When the Si-terminated fluorite NiSi2(111) / 7 atomic planes of Ta-terminated rock-salt TaN(111) / Si-terminated fluorite NiSi2(111) junction (listed from the bottom up, matched at 3:4:3 surface cells, strained by up to 3%, each crystal's close-packed rows turned from the last one's by 30° then 30°, the two leads aligned) is calculated with r²SCAN (remark: an idealized interface), the net Bader charge per unit area of the lower NiSi₂ is -3.9 e/nm², the net Bader charge per unit area of the TaN is 7.9 e/nm² and the Bader-partitioned net charge per unit area of the upper NiSi₂ is -3.9 e/nm².